Calculated properties

When cubic InN (at 5 GPa) is calculated with r2SCANh, the calculated band gap Eg is 0.59 eV. When InN (zincblende, F-43m) at ambient pressure is measured, the band gap is 0.61 eV (direct).